DFT results

Compound, System, Theory, Remark, Result
interstitial O near the interface of Al2SiO5 on GaN(0001), "0.0 Å into the amorphous Al2SiO5 from interface 2, the N face, (000-1), of GaN against Al2SiO5, bonded to 1 Al + 3 Ga at charge +2, bonded to 1 Ga + 2 Si at charge -2", r²SCAN, one site in one model; its depth differs with its charge; the same calculation in HSE06 missed its lab check, "effective correlation energy U (negative for negative-U behavior), charge state 0 2.44 eV"
"ZrO₂(001) (monoclinic, clean surface)", "ordered monolayer of the carboxylic acid C11H5F17O2 (R-COOH → RCOO* + H*, R = 1H,1H,2H,2H-perfluorodecyl, H* on a surface anion), areal density 2.48 nm⁻², 2-molecule supercell", BEEF-vdW on rev-vdW-DF2 geometries, this kind of calculation missed its lab check; such changes were mostly too negative; the surface may rebuild to a lower form; includes a rearrangement of the surface, "ΔΦ (vacuum level shift, no band bending) -0.32 eV"
a-SiO₂ (4.1 OH/nm²), "etch step (*O)SiF3 + Cl2(g) → *OCl + SiClF3(g) (Cl2 breaking the last Si-O back bond; once the site has reacted with 1 HF), at the silicon atom originally bound to fluorine at 1.56, 1.57 and 1.58 Å and to oxygen at 1.59 Å, with the 1.59 Å bond being cleaved, 1.45 nm² slab model", transition-state theory on HSE06-D3(BJ)//r2SCAN+rVV10 with a ωB97M-V cluster correction, "r2SCAN+rVV10 missed its lab check on barriers; a lower path may exist; one patch of a glass that a learned potential made; one site of one small amorphous model; the surface is metastable, as it has a lower form", log10 of the forward rate per vacant site (s⁻¹) from the gas at a reactant partial pressure of 1 Torr and 25 °C -58.1; log10 of the forward rate per vacant site (s⁻¹) from the gas at a reactant partial pressure of 1 Torr and 250 °C -32.4; log10 of the forward rate per vacant site (s⁻¹) from the gas at a reactant partial pressure of 1 Torr and 600 °C -18.6; log₁₀ of the surface reaction rate constant k (s⁻¹) from the adsorbed state at 25 °C -53.1; log₁₀ of the surface reaction rate constant k (s⁻¹) from the adsorbed state at 250 °C -25.3; log₁₀ of the surface reaction rate constant k (s⁻¹) from the adsorbed state at 600 °C -10.5
titanium silicate model compound Si(OH)₃-OTi(OH)₃ undergoing Si–O rupture through acidic hydrolysis with H₃O⁺ in aqueous medium, "plus 3 explicit H2O, etchant conc. 1 M, proceeding associatively", ωB97M-V/SMD//B3LYP-D4, "this method missed its lab check; the metal has fewer neighbors than in many solids, so may react far more easily than its film; the metal may hold too few waters; forms with a further bridge, which can be much lower, were left out", "effective activation Gibbs energy at 25 °C (maximum rise above the lowest preceding minimum, reactants included) 53.6 kJ mol⁻¹; log10 of the per-bond transition state theory rate in s⁻¹ at 25 °C in 1 M etchant 3.4"